Computed values

Calculations on CsCdAs₃O₆ (space group #146) with HSE06@PBE yield a calculated energy band gap of 3.8 eV. With RS-DDH, we obtain for sodium cadmium iodide (NaCdI₃) (space group #148) a calculated energy band gap of 3.8 eV.